Calculated properties

## gas-phase reaction GeCl2(thf) → GeCl2 + THF, thf: tetrahydrofuran
PBE0-D3(BJ) results
Ge-O bond distance to the departing ligand in the reactant complex: 2.157 Å
total bond order to the leaving ligand (Wiberg-Mayer analysis): 0.37
inverse compliance constant of the breaking bond: 58 N/m
net Bader charge on the leaving group in the reactant: 0.07 e
unrelaxed electronic dissociation energy: 90 kJ mol⁻¹